DFT results

crystal & symmetry & case & functional & result \\
\hline
BeP2 & P41212 & electrons & HSE06 with spin–orbit coupling & thermopower at 900 K for a doping level of 1e+18 cm⁻³ -663 uV/K; thermopower at 900 K for a doping level of 1e+19 cm⁻³ -465 uV/K; thermopower at 900 K for a doping level of 1e+20 cm⁻³ -269 uV/K; thermopower at 900 K for a doping level of 1e+21 cm⁻³ -101 uV/K \\
Al$_5$Sb$_3$Te$_3$ & Pmm2, no. 25 & - & HSE06 with spin–orbit coupling & thermopower S (undoped, a direction, 900 K) -61 uV/K; intrinsic b-axis thermopower at 900 K -1032 uV/K; thermoelectric power of the undoped crystal parallel to the c axis at 900 K -657 uV/K \\